First-principles data

r²SCAN predicts that rock-salt lanthanum monoselenide has a single-crystal elastic constant C44 of 17.99 GPa, a directionally averaged bare plasma frequency of 5.484 eV, a directionally averaged resistivity–mean free path product of 12.04 10⁻¹⁶ Ω m², an isotropic Poisson ratio (VRH) of 0.297, an aggregate compressional wave velocity V_P of 4.321 km s⁻¹ and a shear sound speed (polycrystalline) of 2.321 km s⁻¹.
r²SCAN predicts that lutetium dihydride (No. 225) (cell parameters taken from LaH2) has a single-crystal elastic constant C44 of 20.49 GPa, a directionally averaged bare plasma frequency of 4.285 eV, a directionally averaged resistivity–mean free path product of 17.90 10⁻¹⁶ Ω m², an isotropic Poisson ratio (VRH) of -0.070, an aggregate compressional wave velocity V_P of 2.646 km s⁻¹ and a shear sound speed (polycrystalline) of 1.932 km s⁻¹.
Measurements on CaCO3 (R-3c) find a C44 of 33.5 GPa (calcite), a Poisson's ratio of 0.31 (calcite, isotropic average), a longitudinal speed of sound of 6.571 km/s (calcite, 298 K, Hill average of single-crystal stiffnesses, ultrasonic pulse), a transverse speed of sound of 3.24 km/s (calcite, isotropic polycrystal average) and a Debye temperature of 495 K (298 K, from elastic constants, sound velocities). PBEsol predicts that calcite calcium carbonate has a single-crystal elastic constant C44 of 34.71 GPa, an isotropic Poisson ratio (VRH) of 0.323, an aggregate compressional wave velocity V_P of 6.764 km s⁻¹, a shear sound speed (polycrystalline) of 3.458 km s⁻¹ and a Debye temperature Θ_D from the average sound velocity of 501.1 K.
PET-OMAD-S (machine-learned potential) gives MgBeSe2 (No. 156) a single-crystal elastic constant C44 of 21.43 GPa, an isotropic Poisson ratio (VRH) of 0.298, an aggregate compressional wave velocity V_P of 4.962 km s⁻¹, a shear sound speed (polycrystalline) of 2.660 km s⁻¹ and a Debye temperature Θ_D from the average sound velocity of 319.2 K.